Computed values

Cs₂CeCl₆ (cesium hexachlorocerate(IV)) in Fm-3m, (111)-oriented surface, 12.2 Å thick film; DFT-HSE06; electron affinity: 4.4 eV